Calculated properties

When an O atom (bonded to 1 Ga and 3 Zn at 1.83 to 2.30 Å) in amorphous InGaZnO4 generated with a cooling rate of 3 K/ps (no defects, quench #8) is calculated with r²SCAN with semicore states (remark: such values missed their lab check; a learned potential made the glass), the C_Q (e²qQ/h) of ¹⁷O is 3.05 MHz.